DFT results

[r2SCAN] cubic Nb₆IrGa (space group Pm3̄, No. 200): unscreened plasma frequency = 3.44 eV, root-mean-square Fermi velocity = 3.08 ×10⁵ m/s, ρ0λ product = 14.0 ×10⁻¹⁶ Ω m²
[r2SCAN] cubic ZrPtCuIn (space group F4̄3m, No. 216): unscreened plasma frequency = 3.19 eV, root-mean-square Fermi velocity = 4.42 ×10⁵ m/s, ρ0λ product = 22.4 ×10⁻¹⁶ Ω m²